DFT results

Compound  Case  Method  Remark  Result
α-cristobalite SiO2(101) with 4.9 NH2 per nm²  surface N atom (bonded to 2 H and Si, and to Hf of the adsorbate; 0.1 Å below the adsorbate-free surface's top heavy atom; one of 2 alike) beside the adsorbed product of the step N-H* + HfCl4 → N-HfCl3* + HCl, coverage 0.61 per nm²  HSE06 ΔSCF on r2SCAN+rVV10 geometries  its lab check passed, but had no case like this; one of several forms of this termination; the surface is metastable, as it has a lower form; the product may have lower forms  core-level N 1s binding energy (from the vacuum level of the adsorbate-free surface, calibrated to one measured line) 403.28 eV
β-Si3N4(0001) (6.0 NH2/nm², 6.0 NH/nm²)  N atom (in C6H23HfN6Ti; bonded to 2 H, Hf and Ti) of the adsorbed product of the step Hf-N-H* + Ti(NMe2)4 → Hf-N-Ti(NMe2)3* + HNMe2 (earlier: HfCl4 binds at N-H and loses Cl as HCl, then NH3 replaces the grafted group's Cl with NH2, releasing HCl (three times)), coverage 0.67 per nm²  PBEsol ΔSCF on r2SCAN+rVV10 geometries  its lab check passed, but had no case like this; the product may have lower forms  core-level N 1s binding energy (from the vacuum level of the adsorbate-free surface, calibrated to one measured line) 401.12 eV; core-level N 1s binding-energy shift (relative to the substrate's own line) 0.57 eV